Calculated properties

## Cmcm TiSi2(010) on a Fm-3m TbTe(100) substrate
r²SCAN+rVV10 results
remark: the work of separation and contact potential missed their lab checks
work of separation (WoS): 1.82 J m-2
contact potential across the interface: 1.52 eV

## In12Ga6Ge (R-3, No. 148)
DFT-r2SCAN results
energy above the convex hull: 114 meV per atom

## C13H6HgN4OS2 (C2/c, No. 15)
r²SCAN+rVV10 results
electric field gradient Vzz at Hg: -32.8 ×10²¹ V/m²
EFG asymmetry (Hg): 0.67
magnitude of CQ(Hg): 307 MHz
highest Hg NQR frequency: 165 MHz

## RbCr3O8 (C2/m, No. 12), evaluated at temperature T = 300 K
r²SCAN+U results
median speed of heat-carrying phonons along the highest-κ direction: 1.8 km s⁻¹
median relaxation time τ of the heat carriers in the direction of maximum thermal conductivity: 1.4 ps

## LaFeN3 (C2/m, No. 12)
r²SCAN+SOC results
m_orb(Fe) for M ∥ [−0.99 0.03 1]: 0.033 μ_B
m_orb(Fe) for M ∥ [0.54 −0.09 1]: 0.048 μ_B

## Rb2OsBr5Cl (I4mm, No. 107)
r²SCAN+rVV10 results
magnitude of CQ(Os): 645 MHz
highest Os NQR frequency: 322 MHz

## Co6ZnAs4 (P-6m2)
DFT-r2SCAN results
Curie-Weiss temperature θCW: 47 K

## Mn2IrPt9 (P4/mmm, No. 123), 193Ir Mössbauer parameters
DFT-r2SCAN results
iridium quadrupole splitting Δ: -0.20 mm/s
electric field gradient Vzz at Ir: -1.27 ×10²¹ V/m²
EFG asymmetry (Ir): 0.00